Sr2BaO3 (Immm) / DFT-PBEsol / incompressibility: 87 GPa
ZnHgSTe (P2), arsenic incorporated on the tellurium sublattice (next to 1 Hg and 3 Zn), 1 in 6 / r²SCAN+D3(BJ) / lattice constant a: 7.263 Å / b: 4.187 Å / unit-cell parameter c: 9.377 Å / avg. dopant–NN distance (4 neighbors): 2.477 Å / change in average atomic volume: -2.291 %
AuAg7 (P-1) / DFT-r2SCAN / density of states within about 0.4 eV of the Fermi energy: 0.247 states/eV per atom
MoZrSi4C6 (Pmm2) / DFT (LDA) / density of states within about 0.4 eV of the Fermi energy: 0.199 states/eV per atom
Al12V (Im-3), (001)-oriented surface, 7.5 Å film / DFT-HSE06 / DOS spin polarization near EF: -10.87 % / max. atomic spin moment ms: 1.986 μB
Fe2NaK3O8 (P-3m1) / DFT-r2SCAN / max. atomic spin moment ms: 1.338 μB
MnSrSb2 (P4/nmm), (101)-oriented surface, 12.2 Å film / mBEEF (remark: not the ground state; doubtful: it includes the strain energy of another functional's geometry) / surface formation energy: 0.72 J m-2
In2Cu4MnTi (P4/mmm) / DFT-PBEsol / density of states within about 0.4 eV of the Fermi energy: 0.424 states/eV per atom / DOS spin polarization near EF: 4.98 % / max. atomic spin moment ms: 3.684 μB
Hf3Si, (111)-oriented film, about 7 Å thick, with Ti for the outermost Hf / DFT-PBEsol / net spin moment: 0.15 μ_B/atom
Ag2Cu3F8 (C2/m), (110) surface, 10.2 Å film / r²SCAN+rVV10 / ionization potential: 6.72 eV
Mg2SiO4 (Fddd), (001)-oriented surface, 5.4 Å film / HISS / electron affinity: 2.78 eV
SnZr2 (I4/mmm), (101)-oriented surface, 13.8 Å film / DFT-PBEsol / density of states within about 0.2 eV of the Fermi energy: 0.957 states/eV per atom
AlGa2B2P5 (Cm) / DFT-r2SCAN / volume per atom: 16.5 Å³ per atom
BiAgBaSe3 (P2_1/m), (010)-oriented surface, 8.5 Å film / DFT-PBEsol / calculated energy band gap: 1.42 eV
Re2CoO8 (P-3) / PBEsol+DMFT / largest local d moment surviving at long times in the paramagnet: 2.778 μB / maximum instantaneous local moment of a d shell: 2.833 μB
Ni2PdSc3 (P4/mmm) / DFT-HSE06 (remark: doubtful: it includes the strain energy of another functional's geometry) / heat of formation: -0.68 eV atom⁻¹